gas-phase ligand exchange MoH2Cp2 + Al(C2H5)3 → MoH(C2H5)Cp2 + AlH(C2H5)2 by ωB97M-V//ωB97X-D3(BJ) (remark: not checked against measurements) => activation enthalpy at 298 K relative to the separated reactants on the singlet surface 138.5 kJ mol⁻¹
the reaction CH3CH(CH3)NC(CH3)NC(CH)CH3* → CH3CH(CH3)NCCH3* + CH3C(CH)N* on Al/Ni-terminated NiAl(110) by r2SCAN+rVV10//rev-vdW-DF2 (remark: not checked against measurements) => reaction energy with each species adsorbed separately 0.18 eV
dissociation of adsorbed CH3C(N)NH into adsorbed CH3C(N)N and H on Co(0001) by harmonic transition-state theory on optB88-vdW//rev-vdW-DF2 (remark: the same calculation in rev-vdW-DF2 missed its lab check on barriers) => log10 of the forward rate constant in s⁻¹ at 200 °C 1.6, log10 of the forward rate constant in s⁻¹ at 300 °C 3.6, log10 of the forward rate constant in s⁻¹ at 400 °C 5.0, log10 k_b (s⁻¹ per site, unit coverages) at 300 °C 3.3
C40 TaSi2, (11-20) surface orientation, [0001] transport direction, no grain boundaries, purely diffuse surface scattering by r2SCAN + a Boltzmann size-effect model (remark: not checked against measurements; its bulk resistivity comes from a calculation that missed its lab check) => 295 K resistivity of a square nanowire, 5 nm × 5 nm cross-section 40.9 uOhm cm, 295 K resistivity of a square nanowire, 10 nm × 10 nm cross-section 30.0 uOhm cm, 295 K resistivity of a square nanowire, 20 nm × 20 nm cross-section 25.0 uOhm cm